Relaxed structures from a DFT study of an O vacancy near the interface of orthorhombic HfO2(100) on amorphous Al2O3

They can include metastable forms and reference structures, such as a clean host or a free molecule. Learned potentials proposed many of the starting structures, and made any amorphous part.

A periodic cell (Al54Hf50O180, charge -1, net moment 1 μB), relaxed in r2SCAN:
284
Lattice="11.2608 0 0 0.0512 11.2991 0 0 0 24.4026" pbc="T T T"
O 6.171 1.586 0.116
O 7.08 3.953 0.087
O 8.572 6.115 0.108
O 3.609 8.159 0.121
O 7.493 8.668 0.143
O 4.502 10.722 0.087
O 1.399 3.411 0.166
O 4.655 4.448 0.237
O 10.053 10.045 0.38
O 8.901 2.154 0.456
O 11.074 6.459 0.509
O 1.825 10.968 0.531
Hf 6.404 11.056 0.945
Hf 1.907 1.673 1.14
Hf 8.839 4.306 1.123
Hf 4.142 6.368 1.058
Hf 11.056 8.319 1.236
Hf 1.064 5.08 1.425
Hf 9.826 0.632 1.544
Hf 5.55 3.065 1.486
Hf 3.248 9.708 1.465
Hf 7.559 7.132 1.592
O 3.773 1.79 1.828
O 8.149 10.908 1.965
O 10.602 4.005 2.052
O 1.544 8.568 2.064
O 5.914 6.101 2.219
O 9.409 7.85 2.42
O 0.427 1.139 2.488
O 2.803 5.625 2.524
O 5.069 10.221 2.467
O 7.362 3.487 2.598
O 6.077 1.242 2.7
O 3.864 7.965 2.719
O 1.632 3.38 2.764
O 10.546 10.202 2.834
O 0.382 6.377 3.089
O 7.057 8.608 3.101
O 2.651 10.886 3.148
O 9.37 1.736 3.224
O 4.877 3.907 3.236
Hf 4.344 0.659 3.699
Hf 8.754 9.641 3.692
Hf 11.101 2.886 3.759
Hf 2.097 7.392 3.761
Hf 6.659 5.17 3.853
Hf 9.719 6.33 3.986
Hf 7.536 1.876 4.086
Hf 3.076 4.072 4.098
Hf 5.309 8.634 4.084
Hf 0.804 10.853 4.088
O 3.146 2.005 4.626
O 9.887 4.272 4.613
O 0.945 8.814 4.643
O 7.696 11.085 4.638
O 5.433 6.598 4.703
O 0.14 1.29 5.119
O 2.404 5.82 5.116
O 9.139 8.095 5.074
O 4.667 10.379 5.114
O 6.906 3.55 5.216
O 5.767 1.313 5.346
O 1.274 3.55 5.374
O 8.079 5.794 5.385
O 3.527 8.1 5.362
O 10.321 10.33 5.407
O 11.039 6.535 5.805
O 6.568 8.835 5.829
O 2.057 11.049 5.85
O 8.786 2.014 5.852
O 4.285 4.276 5.866
Hf 10.953 8.572 6.348
Hf 1.936 1.796 6.375
Hf 8.712 4.066 6.404
Hf 4.209 6.347 6.376
Hf 6.477 10.877 6.367
Hf 9.942 0.603 6.708
Hf 5.475 2.876 6.73
Hf 0.95 5.144 6.691
Hf 7.731 7.401 6.691
Hf 3.243 9.662 6.719
O 3.759 1.689 7.285
O 10.536 3.956 7.287
O 6.048 6.218 7.25
O 1.514 8.53 7.281
O 8.276 10.762 7.301
O 0.465 1.111 7.725
O 2.728 5.649 7.7
O 9.496 7.923 7.745
O 7.251 3.399 7.782
O 5.043 10.167 7.785
O 6.128 1.142 8.003
O 1.612 3.369 8.019
O 8.418 5.644 7.974
O 3.892 7.918 7.972
O 10.614 10.154 8.001
O 9.376 1.742 8.492
O 4.894 3.955 8.495
O 0.384 6.253 8.454
O 7.157 8.463 8.463
O 2.692 10.741 8.507
Hf 4.373 0.577 9.011
Hf 11.071 2.849 9.016
Hf 6.6 5.138 8.994
Hf 2.118 7.359 8.973
Hf 8.827 9.674 9.041
Hf 3.081 4.006 9.334
Hf 9.842 6.366 9.329
Hf 0.823 10.77 9.276
Hf 7.57 1.846 9.404
Hf 5.365 8.549 9.377
O 5.34 6.501 9.816
O 3.177 1.955 9.906
O 0.928 8.757 9.904
O 10.013 4.328 9.978
O 7.684 11.11 9.951
O 2.422 5.725 10.225
O 0.181 1.194 10.291
O 6.946 3.575 10.373
O 9.257 8.091 10.395
O 8.018 5.856 10.524
O 4.72 10.308 10.488
O 3.502 8.039 10.633
O 10.265 10.386 10.597
O 5.708 1.333 10.67
O 1.294 3.466 10.688
O 6.718 8.849 11.013
O 8.83 2.022 11.165
O 4.318 4.233 11.213
O 11.056 6.581 11.186
O 2.087 10.879 11.182
Hf 1.88 1.559 11.485
Hf 8.595 4.15 11.631
Hf 4.082 6.266 11.597
Hf 11.014 8.711 11.619
Hf 6.493 10.823 11.669
Hf 0.8 5.031 11.879
Hf 7.843 7.389 11.937
Hf 9.979 0.612 12.131
Hf 3.385 9.522 12.084
Hf 5.345 2.751 12.158
O 5.885 6.769 12.335
O 10.405 4.08 12.641
O 3.418 1.956 12.71
O 2.361 5.901 12.711
O 8.395 10.631 12.656
O 1.49 8.501 12.764
O 0.415 1.618 12.905
O 7.096 3.402 12.957
O 8.32 5.689 13.081
O 9.645 8.057 13.097
O 11.053 10.308 13.084
O 6.115 0.941 13.163
O 5.195 9.801 13.169
O 3.81 7.693 13.396
O 7.36 8.222 13.812
O 9.408 1.926 13.899
Al 10.942 2.942 13.928
O 1.376 3.854 13.871
Al 5.612 7.745 13.878
O 2.852 10.417 13.871
Al 2.108 7.14 14.018
Al 8.652 9.477 14.037
Al 2.895 2.868 14.142
O 4.419 3.764 14.109
Al 1.185 9.887 14.162
Al 7.908 2.708 14.336
O 0.32 6.334 14.433
Al 7.675 5.702 14.725
Al 10.145 7.322 14.705
Al 6.377 0.337 14.788
O 5.923 6.048 14.788
Al 4.201 9.928 14.971
Al 4.471 5.129 15.181
O 7.758 10.517 15.221
O 2.764 5.795 15.328
O 1.584 8.397 15.266
O 8.097 4.11 15.406
Al 0.985 4.932 15.376
O 10.007 9.016 15.368
O 6.97 1.811 15.467
O 2.33 2.104 15.525
O 5.238 8.489 15.465
O 10.791 3.827 15.576
O 0.764 10.951 15.601
O 8.895 6.578 15.714
O 5.001 0.001 15.771
Al 1.641 0.909 16.491
O 3.224 9.931 16.495
Al 10.975 9.929 16.558
Al 9.364 3.946 16.659
O 4.428 4.852 16.936
Al 2.217 8.62 16.921
Al 8.175 10.261 16.918
Al 6.083 8.108 16.975
Al 7.3 1.979 17.159
O 1.171 5.224 17.199
O 9.047 2.298 17.291
O 7.82 8.592 17.291
O 6.622 6.426 17.413
O 9.771 10.844 17.416
Al 2.924 5.652 17.455
Al 4.335 10.981 17.462
Al 8.53 6.862 17.642
O 7.249 0.286 17.713
O 0.453 1.375 17.741
O 3.113 7.372 17.738
O 2.793 0.672 17.832
O 0.736 9.163 17.79
O 6.42 3.204 17.884
Al 5.913 4.837 17.908
O 5.327 9.397 17.892
O 8.984 5.064 17.972
O 10.296 7.16 18.223
Al 10.053 1.157 18.254
Al 0.222 5.858 18.565
O 5.038 0.285 19.004
Al 1.644 1.114 19.149
O 3.115 5.353 19.28
Al 0.051 8.339 19.282
Al 6.882 0.12 19.433
O 1.226 7.006 19.454
Al 4.998 9.229 19.586
O 1.686 2.871 19.71
O 5.834 4.934 19.674
O 7.959 6.807 19.696
Al 3.064 7.243 19.743
O 10.177 2.153 19.77
O 10.83 4.761 19.772
O 4.988 7.484 19.847
O 3.217 9.2 19.814
O 8.79 0.214 19.922
Al 9.018 5.147 19.942
O 0.535 11.166 19.95
O 9.789 8.901 20.115
Al 3.062 3.894 20.228
O 6.799 1.632 20.342
O 4.447 2.837 20.326
O 8.091 3.717 20.302
Al 6.292 6.457 20.34
O 6.44 9.985 20.33
Al 4.435 1.086 20.44
Al 0.108 3.23 20.406
O 2.749 0.58 20.502
Al 6.26 3.381 20.492
Al 8.582 2.003 20.615
Al 2.059 10.229 20.736
Al 10.229 10.574 20.654
O 0.826 8.931 20.96
Al 8.877 7.699 21.133
O 9.292 5.995 21.546
O 3.037 7.17 21.783
O 5.002 0.295 21.945
O 2.536 4.301 21.922
O 7.717 8.706 22.041
O 0.247 2.764 22.106
O 6.423 6.239 22.07
Al 6.334 10.249 22.091
O 6.234 3.494 22.299
O 8.729 2.057 22.374
O 0.479 6.339 22.42
Al 0.293 8.096 22.401
O 2.78 10.081 22.408
O 10.275 10.571 22.4
O 5.294 8.861 22.541
Al 2.139 5.901 22.638
Al 3.596 8.536 22.801
Al 1.816 2.992 22.91
O 9.841 7.987 22.87
Al 3.655 0.154 23.104
Al 6.587 7.751 23.147
Al 10.02 6 23.273
O 2.751 1.614 23.398
Al 7.315 2.461 23.439
Al 10.162 2.473 23.399
Al 6.027 4.959 23.404
Al 8.807 9.549 23.426
O 7.418 10.857 23.386
O 10.009 4.223 23.747
O 0.825 8.91 23.833
Al 0.273 10.66 23.809
O 11.122 1.122 24.228
O 5.854 6.64 24.307
O 2.418 5.841 24.364

A periodic cell (Al54Hf50O180), relaxed in r2SCAN:
284
Lattice="11.2608 0 0 0.0512 11.2991 0 0 0 24.4026" pbc="T T T"
O 7.09 3.953 0.025
O 6.166 1.608 0.088
O 3.613 8.16 0.116
O 7.519 8.651 0.115
O 4.503 10.741 0.098
O 1.377 3.408 0.164
O 4.669 4.471 0.233
O 8.61 6.09 0.207
O 10.059 10.038 0.382
O 8.97 2.171 0.525
O 11.105 6.465 0.519
O 1.829 10.959 0.539
Hf 6.408 11.087 0.94
Hf 1.91 1.668 1.13
Hf 8.828 4.245 1.141
Hf 4.134 6.377 1.053
Hf 11.066 8.323 1.237
Hf 1.074 5.076 1.42
Hf 9.844 0.61 1.547
Hf 5.541 3.067 1.47
Hf 7.524 7.175 1.53
Hf 3.261 9.707 1.465
O 3.778 1.804 1.82
O 8.15 10.881 1.969
O 10.583 4.088 2.106
O 1.558 8.558 2.068
O 5.94 6.1 2.217
O 9.419 7.814 2.429
O 0.433 1.135 2.487
O 2.815 5.623 2.52
O 5.104 10.202 2.47
O 7.352 3.484 2.572
O 6.082 1.242 2.68
O 3.885 7.96 2.71
O 1.628 3.379 2.759
O 10.558 10.181 2.839
O 0.409 6.371 3.119
O 7.089 8.508 3.118
O 2.67 10.881 3.148
O 9.381 1.737 3.23
O 4.887 3.904 3.238
Hf 4.356 0.655 3.702
Hf 8.776 9.625 3.7
Hf 11.112 2.881 3.767
Hf 2.128 7.4 3.77
Hf 6.621 5.135 3.86
Hf 9.815 6.334 4.019
Hf 7.548 1.851 4.083
Hf 3.075 4.068 4.102
Hf 5.317 8.632 4.09
Hf 0.819 10.847 4.094
O 3.158 2.001 4.621
O 9.92 4.288 4.633
O 0.956 8.807 4.647
O 7.699 11.068 4.625
O 5.426 6.585 4.687
O 0.149 1.285 5.118
O 2.408 5.817 5.117
O 9.178 8.077 5.069
O 4.675 10.375 5.113
O 6.913 3.536 5.193
O 5.78 1.303 5.339
O 8.067 5.816 5.33
O 1.289 3.542 5.373
O 3.545 8.099 5.354
O 10.324 10.326 5.403
O 8.793 2.016 5.844
O 11.043 6.526 5.811
O 6.588 8.829 5.814
O 2.064 11.043 5.846
O 4.3 4.273 5.854
Hf 1.943 1.789 6.382
Hf 8.714 4.075 6.392
Hf 4.213 6.342 6.383
Hf 10.965 8.584 6.366
Hf 6.483 10.871 6.373
Hf 9.947 0.605 6.712
Hf 5.477 2.866 6.733
Hf 0.96 5.129 6.706
Hf 7.741 7.395 6.696
Hf 3.251 9.66 6.727
O 6.059 6.215 7.235
O 3.767 1.685 7.281
O 10.535 3.947 7.282
O 1.528 8.525 7.278
O 8.284 10.76 7.295
O 0.473 1.107 7.723
O 2.738 5.641 7.699
O 9.505 7.921 7.742
O 7.255 3.397 7.764
O 5.053 10.161 7.782
O 6.132 1.138 8
O 1.614 3.368 8.018
O 8.428 5.643 7.951
O 3.899 7.913 7.966
O 10.623 10.151 7.997
O 0.392 6.249 8.449
O 9.381 1.734 8.487
O 4.899 3.95 8.486
O 7.163 8.459 8.454
O 2.699 10.738 8.501
Hf 4.379 0.573 9.02
Hf 11.072 2.846 9.02
Hf 6.607 5.133 8.989
Hf 2.126 7.355 8.979
Hf 8.831 9.673 9.046
Hf 3.089 3.999 9.341
Hf 9.85 6.362 9.331
Hf 0.83 10.769 9.282
Hf 7.577 1.842 9.405
Hf 5.373 8.543 9.381
O 5.345 6.495 9.806
O 3.178 1.949 9.903
O 0.933 8.754 9.9
O 7.687 11.108 9.948
O 10.015 4.327 9.97
O 2.427 5.721 10.223
O 0.184 1.193 10.288
O 6.956 3.575 10.357
O 9.263 8.089 10.391
O 8.023 5.858 10.511
O 4.723 10.305 10.484
O 3.509 8.035 10.628
O 10.268 10.385 10.595
O 5.712 1.332 10.671
O 1.298 3.463 10.689
O 6.73 8.85 11.003
O 8.834 2.02 11.158
O 4.324 4.229 11.204
O 11.06 6.578 11.179
O 2.088 10.878 11.176
Hf 1.877 1.557 11.49
Hf 8.594 4.149 11.628
Hf 4.086 6.262 11.597
Hf 11.017 8.711 11.621
Hf 6.494 10.822 11.673
Hf 0.802 5.029 11.881
Hf 7.85 7.389 11.935
Hf 9.976 0.611 12.137
Hf 3.384 9.517 12.083
Hf 5.34 2.747 12.166
O 5.888 6.779 12.324
O 10.404 4.08 12.633
O 3.416 1.955 12.71
O 2.367 5.896 12.71
O 8.395 10.631 12.659
O 1.494 8.5 12.758
O 0.409 1.618 12.906
O 7.095 3.399 12.948
O 8.316 5.689 13.072
O 9.65 8.059 13.098
O 11.056 10.309 13.082
O 6.115 0.939 13.169
O 5.197 9.793 13.158
O 3.809 7.692 13.392
O 7.365 8.221 13.813
O 9.398 1.931 13.898
Al 10.934 2.945 13.926
O 1.373 3.852 13.871
Al 5.611 7.755 13.869
O 2.854 10.418 13.867
Al 2.108 7.138 14.015
Al 8.651 9.48 14.044
Al 2.897 2.875 14.139
O 4.42 3.773 14.094
Al 1.187 9.89 14.163
Al 7.897 2.714 14.34
O 0.324 6.335 14.424
Al 7.671 5.72 14.716
Al 10.155 7.33 14.707
Al 6.377 0.345 14.797
O 5.92 6.058 14.778
Al 4.201 9.929 14.971
Al 4.471 5.136 15.171
O 7.762 10.529 15.229
O 2.761 5.795 15.328
O 1.578 8.398 15.261
O 8.073 4.125 15.4
Al 0.982 4.934 15.374
O 10.005 9.025 15.373
O 6.952 1.827 15.478
O 2.354 2.106 15.526
O 5.242 8.496 15.458
O 10.78 3.84 15.566
O 0.767 10.955 15.603
O 8.904 6.578 15.711
O 5 0 15.773
Al 1.661 0.908 16.484
O 3.22 9.928 16.491
Al 9.35 3.976 16.639
Al 10.976 9.937 16.563
O 4.435 4.852 16.925
Al 2.212 8.618 16.918
Al 8.179 10.274 16.927
Al 6.09 8.116 16.966
Al 7.292 1.989 17.17
O 1.166 5.218 17.197
O 9.041 2.321 17.258
O 7.828 8.601 17.294
Al 2.922 5.646 17.446
O 6.627 6.435 17.403
O 9.778 10.865 17.429
Al 4.334 10.975 17.461
Al 8.533 6.866 17.637
O 7.263 0.299 17.733
O 0.474 1.401 17.725
O 3.1 7.367 17.737
O 2.794 0.663 17.837
O 0.731 9.159 17.791
O 6.417 3.201 17.936
Al 5.918 4.846 17.894
O 5.325 9.393 17.887
O 8.961 5.065 17.972
Al 10.076 1.204 18.187
O 10.296 7.15 18.223
Al 0.218 5.845 18.569
O 5.033 0.268 19.005
Al 1.644 1.107 19.149
O 3.103 5.345 19.272
Al 0.049 8.329 19.282
Al 6.878 0.104 19.451
O 1.217 6.993 19.465
Al 4.978 9.232 19.578
O 1.659 2.859 19.718
O 5.825 4.955 19.656
O 7.956 6.802 19.706
Al 3.055 7.237 19.733
O 10.142 2.113 19.753
O 10.807 4.742 19.767
O 4.972 7.488 19.846
O 3.2 9.197 19.811
Al 9 5.136 19.946
O 8.724 0.174 20.023
O 0.527 11.161 19.952
O 9.791 8.884 20.12
Al 3.037 3.886 20.218
O 4.425 2.835 20.279
O 8.08 3.697 20.303
Al 6.281 6.468 20.329
O 6.411 9.973 20.341
Al 4.434 1.087 20.433
O 6.762 1.625 20.355
Al 0.072 3.203 20.396
Al 6.236 3.38 20.418
O 2.747 0.576 20.506
Al 8.553 1.973 20.627
Al 2.048 10.228 20.734
Al 10.212 10.566 20.652
O 0.825 8.924 20.967
Al 8.874 7.684 21.133
O 9.273 5.976 21.567
O 3.034 7.162 21.787
O 2.518 4.286 21.919
O 4.997 0.314 21.956
O 7.721 8.709 22.033
O 0.207 2.75 22.102
O 6.4 6.256 22.066
Al 6.322 10.265 22.092
O 6.16 3.528 22.242
O 8.682 2.064 22.4
O 0.475 6.325 22.427
Al 0.289 8.084 22.401
O 2.771 10.084 22.412
O 10.267 10.55 22.404
O 5.282 8.879 22.549
Al 2.138 5.889 22.631
Al 3.582 8.537 22.792
Al 1.781 2.98 22.899
O 9.838 7.966 22.887
Al 3.646 0.157 23.104
Al 6.571 7.769 23.114
Al 7.204 2.498 23.332
Al 10.031 5.986 23.287
O 2.732 1.614 23.403
Al 10.137 2.463 23.415
Al 6.011 4.978 23.38
Al 8.824 9.554 23.403
O 7.409 10.848 23.4
O 10.005 4.215 23.77
O 0.828 8.901 23.833
Al 0.28 10.649 23.801
O 11.123 1.103 24.217
O 5.882 6.668 24.319
O 2.431 5.833 24.36

A periodic cell (Al54Hf50O180, charge -1, net moment 1 μB), relaxed in r2SCAN:
284
Lattice="11.2608 0 0 0.0512 11.2991 0 0 0 24.4026" pbc="T T T"
O 7.095 3.972 0.047
O 6.171 1.621 0.094
O 3.618 8.171 0.117
O 7.534 8.65 0.106
O 4.516 10.74 0.092
O 1.383 3.42 0.162
O 4.672 4.485 0.241
O 8.616 6.101 0.213
O 10.071 10.04 0.388
O 8.952 2.179 0.504
O 11.107 6.481 0.509
O 1.844 10.975 0.535
Hf 6.409 11.112 0.96
Hf 1.916 1.688 1.144
Hf 4.14 6.396 1.063
Hf 8.834 4.263 1.155
Hf 11.082 8.325 1.269
Hf 1.071 5.087 1.424
Hf 5.544 3.081 1.488
Hf 7.53 7.194 1.543
Hf 3.274 9.721 1.477
Hf 9.848 0.624 1.552
O 3.788 1.807 1.817
O 8.16 10.903 1.958
O 10.59 4.09 2.107
O 1.584 8.572 2.084
O 5.931 6.131 2.244
O 9.418 7.824 2.424
O 0.442 1.141 2.486
O 2.794 5.652 2.515
O 5.107 10.237 2.47
O 7.37 3.497 2.581
O 6.092 1.26 2.685
O 3.931 7.97 2.705
O 1.641 3.398 2.751
O 10.562 10.19 2.838
O 0.398 6.405 3.098
O 7.098 8.568 3.082
O 9.388 1.748 3.224
O 4.901 3.912 3.239
O 2.674 10.893 3.153
Hf 4.353 0.684 3.711
Hf 8.783 9.639 3.711
Hf 11.141 2.879 3.774
Hf 2.175 7.379 3.777
Hf 6.623 5.152 3.87
Hf 9.827 6.329 4.032
Hf 7.558 1.872 4.087
Hf 3.08 4.138 4.133
Hf 5.349 8.671 4.1
Hf 0.829 10.821 4.105
O 3.163 2.013 4.629
O 9.936 4.27 4.633
O 7.708 11.098 4.618
O 0.955 8.791 4.655
O 5.694 6.729 4.788
O 9.154 8.073 5.044
O 0.145 1.266 5.115
O 4.67 10.397 5.122
O 6.906 3.55 5.209
O 2.22 5.828 5.193
O 5.779 1.324 5.337
O 8.113 5.784 5.342
O 3.562 8.095 5.323
O 1.277 3.521 5.383
O 10.31 10.313 5.406
O 8.791 2.015 5.849
O 10.971 6.513 5.842
O 6.628 8.917 5.821
O 4.274 4.249 5.884
O 2.063 11.035 5.85
Hf 4.191 6.286 6.281
Hf 1.948 1.783 6.372
Hf 8.719 4.072 6.4
Hf 10.946 8.558 6.363
Hf 6.486 10.907 6.378
Hf 9.95 0.601 6.711
Hf 5.483 2.864 6.749
Hf 0.949 5.125 6.728
Hf 7.662 7.375 6.652
Hf 3.255 9.645 6.727
O 3.767 1.679 7.284
O 10.524 3.935 7.302
O 6.03 6.185 7.253
O 1.517 8.52 7.274
O 8.282 10.785 7.306
O 0.471 1.103 7.727
O 2.749 5.635 7.733
O 9.455 7.925 7.724
O 7.262 3.391 7.784
O 5.051 10.176 7.78
O 6.128 1.147 8.008
O 1.609 3.365 8.023
O 8.409 5.639 7.96
O 3.883 7.939 7.969
O 10.616 10.14 7.998
O 7.138 8.452 8.449
O 9.382 1.726 8.497
O 4.901 3.927 8.511
O 0.378 6.27 8.454
O 2.694 10.737 8.502
Hf 4.368 0.576 9.016
Hf 11.068 2.841 9.025
Hf 6.589 5.135 8.991
Hf 2.132 7.356 8.968
Hf 8.815 9.661 9.025
Hf 3.079 4.019 9.333
Hf 9.827 6.367 9.312
Hf 0.823 10.765 9.276
Hf 7.577 1.845 9.407
Hf 5.353 8.542 9.368
O 5.327 6.495 9.818
O 3.172 1.954 9.901
O 0.936 8.757 9.905
O 7.681 11.107 9.948
O 10.007 4.33 9.973
O 2.404 5.727 10.243
O 0.18 1.186 10.297
O 6.942 3.57 10.379
O 9.255 8.088 10.386
O 8.011 5.858 10.518
O 4.717 10.305 10.489
O 3.501 8.036 10.64
O 10.262 10.381 10.593
O 5.707 1.329 10.67
O 1.291 3.464 10.688
O 6.722 8.85 11.009
O 8.835 2.025 11.164
O 4.314 4.237 11.214
O 11.046 6.582 11.186
O 2.09 10.88 11.181
Hf 1.883 1.562 11.485
Hf 8.597 4.154 11.627
Hf 4.081 6.267 11.604
Hf 11.015 8.708 11.611
Hf 6.495 10.821 11.664
Hf 0.804 5.04 11.871
Hf 7.844 7.393 11.932
Hf 9.984 0.611 12.124
Hf 5.352 2.754 12.147
Hf 3.384 9.523 12.082
O 5.885 6.777 12.336
O 10.409 4.085 12.635
O 3.422 1.962 12.707
O 2.361 5.902 12.723
O 8.395 10.636 12.655
O 1.489 8.504 12.765
O 0.414 1.621 12.906
O 7.097 3.408 12.956
O 8.321 5.695 13.078
O 9.646 8.064 13.097
O 11.052 10.311 13.083
O 6.118 0.944 13.162
O 5.196 9.797 13.172
O 3.808 7.697 13.404
O 7.364 8.226 13.814
O 9.405 1.934 13.901
Al 10.939 2.948 13.922
O 1.376 3.855 13.879
Al 5.612 7.76 13.875
O 2.853 10.422 13.871
Al 2.105 7.147 14.02
Al 8.653 9.485 14.035
Al 2.901 2.875 14.138
O 4.419 3.778 14.105
Al 1.185 9.892 14.158
Al 7.904 2.715 14.337
O 0.32 6.342 14.438
Al 7.672 5.714 14.718
Al 10.146 7.331 14.703
Al 6.379 0.345 14.787
O 5.923 6.06 14.79
Al 4.204 9.933 14.968
Al 4.472 5.139 15.177
O 7.763 10.528 15.225
O 2.762 5.802 15.341
O 1.579 8.404 15.268
O 8.082 4.122 15.406
Al 0.982 4.937 15.376
O 10.005 9.024 15.374
O 6.962 1.822 15.473
O 2.357 2.102 15.524
O 5.244 8.498 15.467
O 10.784 3.838 15.572
O 0.766 10.957 15.603
O 8.898 6.582 15.715
O 5.005 0.003 15.773
Al 1.655 0.911 16.485
O 3.226 9.934 16.494
Al 9.357 3.968 16.648
Al 10.978 9.934 16.56
O 4.435 4.859 16.934
Al 2.216 8.627 16.921
Al 8.181 10.273 16.921
Al 6.09 8.119 16.974
Al 7.296 1.989 17.164
O 1.166 5.222 17.203
O 9.045 2.316 17.274
O 7.827 8.603 17.297
Al 2.922 5.656 17.445
O 6.628 6.438 17.416
O 9.778 10.86 17.425
Al 4.338 10.984 17.461
Al 8.536 6.868 17.636
O 7.262 0.298 17.726
O 0.467 1.396 17.731
O 3.105 7.376 17.742
O 2.793 0.668 17.835
O 0.736 9.168 17.794
O 6.422 3.207 17.916
Al 5.918 4.847 17.902
O 5.329 9.402 17.896
O 8.977 5.069 17.974
Al 10.068 1.189 18.216
O 10.298 7.162 18.223
Al 0.218 5.856 18.569
O 5.038 0.291 19.001
Al 1.644 1.115 19.148
O 3.109 5.355 19.275
Al 0.052 8.34 19.285
Al 6.881 0.119 19.445
O 1.221 7.003 19.463
Al 4.989 9.235 19.587
O 1.671 2.87 19.715
O 5.831 4.952 19.667
O 7.964 6.804 19.712
Al 3.06 7.244 19.738
O 10.158 2.136 19.761
O 10.817 4.759 19.777
O 4.982 7.491 19.848
O 3.21 9.204 19.816
O 8.753 0.196 19.985
Al 9.008 5.147 19.955
O 0.53 11.169 19.952
O 9.793 8.894 20.12
Al 3.047 3.896 20.222
O 4.435 2.843 20.299
O 8.086 3.71 20.304
Al 6.289 6.469 20.337
O 6.418 9.992 20.342
Al 4.434 1.093 20.437
O 6.78 1.635 20.355
Al 0.088 3.221 20.403
O 2.748 0.584 20.501
Al 6.247 3.387 20.452
Al 8.568 1.991 20.626
Al 2.054 10.235 20.738
Al 10.22 10.573 20.657
O 0.828 8.933 20.97
Al 8.884 7.693 21.144
O 9.277 5.982 21.576
O 3.038 7.174 21.786
O 2.526 4.299 21.919
O 4.996 0.317 21.954
O 7.721 8.713 22.029
O 0.224 2.764 22.105
O 6.4 6.258 22.074
Al 6.326 10.274 22.1
O 6.189 3.527 22.266
O 8.704 2.074 22.394
O 0.481 6.335 22.423
Al 0.297 8.094 22.411
O 2.776 10.094 22.412
O 10.274 10.563 22.407
O 5.287 8.881 22.543
Al 2.144 5.901 22.637
Al 3.587 8.547 22.798
Al 1.796 2.993 22.905
O 9.842 7.979 22.874
Al 3.65 0.165 23.115
Al 6.579 7.774 23.119
Al 10.037 5.998 23.299
O 2.746 1.628 23.4
Al 7.25 2.504 23.375
Al 10.151 2.475 23.416
Al 6.017 4.982 23.398
Al 8.83 9.562 23.413
O 7.417 10.857 23.399
O 10.012 4.225 23.773
O 0.836 8.908 23.842
Al 0.289 10.655 23.816
O 11.126 1.115 24.221
O 5.891 6.677 24.33
O 2.437 5.845 24.361
